Computed values

With r²SCAN with HSE06 band edges, we obtain for C on O's site in Li5AlO4 (space group Pbca) (site 8c at 0.01 0.51 0.75, in the growth that favours it most) (remark: further charges may be stable) a defect formation energy with E_F halfway between the VBM and CBM of 3.42 eV.

Calculations on a Ca-site vacancy in monoclinic calcium thiocyanate (Ca(SCN)2) (space group C2/c) (reservoirs: phases into which the host would decompose) with r²SCAN with HSE06 band edges yield a defect formation energy with E_F halfway between the VBM and CBM of 0.98 eV.

Calculations on the O self-interstitial in scheelite-type calcium molybdate (space group I41/a) (at the defect's most favorable μ limit) with r²SCAN with HSE06 band edges (remark: further charges may be stable) yield a defect formation energy with E_F halfway between the VBM and CBM of 2.79 eV.

With r²SCAN with HSE06 band edges, we obtain for the H interstitial in trigonal Mg2ZnP2 (space group P3m1) (at the defect's most favorable μ limit) a defect formation energy with E_F halfway between the VBM and CBM of 1.48 eV.

Calculations on a Li dopant on a Mg site in tetragonal Mg2SnSiP4 (space group I-4) (2c site (0, 0.5, 0.25), most favorable growth conditions for this defect) with r²SCAN with HSE06 band edges (remark: further charges may be stable) yield a defect formation energy with E_F halfway between the VBM and CBM of 0.65 eV.

Calculations on antisite Sr on the Mg sublattice in orthorhombic SrMgSi (space group Pnma) (at the defect's most favorable μ limit) with r²SCAN with HSE06 band edges yield a defect formation energy with E_F halfway between the VBM and CBM of 0.62 eV.

Calculations on a Ho dopant on an Ag site in orthorhombic BaAg2GeSe4 (space group I222) (at the defect's most favorable μ limit) with r²SCAN+rVV10 with HSE06 band edges (remark: further charges may be stable) yield a defect formation energy with E_F halfway between the VBM and CBM of 2.86 eV.

With r²SCAN with HSE06 band edges, we obtain for the H interstitial in monoclinic CaTe2O5 (space group P21/c) (at the defect's most favorable μ limit) a defect formation energy with E_F halfway between the VBM and CBM of 0.65 eV.

With r²SCAN with HSE06 band edges, we obtain for the Ho self-interstitial in trigonal Li3HoSb2 (space group P-3m1) (at the defect's most favorable μ limit) a defect formation energy with E_F halfway between the VBM and CBM of 1.73 eV.

With r²SCAN with HSE06 band edges, we obtain for a Si dopant on a Sb site in ordoñezite (zinc antimonate) (at the defect's most favorable μ limit) a defect formation energy with E_F halfway between the VBM and CBM of 3.09 eV.

Calculations on Li on Mg's site in MgZn2Se3 (space group Cc) (in the growth that favours it most) with r²SCAN with HSE06 band edges (remark: further charges may be stable) yield a defect formation energy with E_F halfway between the VBM and CBM of 0.04 eV.

Calculations on Na vacancy in elpasolite Cs2NaScF6 (space group Fm-3m) (in the growth that favours it most) with r²SCAN with HSE06 band edges (remark: further charges may be stable) yield a defect formation energy with E_F halfway between the VBM and CBM of -1.33 eV.